Simulation summary

| Crystal | Symmetry | Functional | Energy separation ΔE to the next valence band [eV] |
|---|---|---|---|
| ZrHfO4 | I4_1md | r²SCAN | 0.45 |